{"formula": "freestanding HfO₂ membrane with (001) faces and 4 cation layers, derived from the tetragonal P42/nmc polymorph", "case": "indices based on a 3.6 × 3.6 × 5.2 Å unit cell, F substituted for 2 O per 25 Å² on each face, 2 F per O removed", "xc": "r2SCAN+rVV10", "remark": "not checked against measurements", "energy of the parent bulk crystal relative to the bulk monoclinic (P21/c) phase [meV per cation]": 127.8}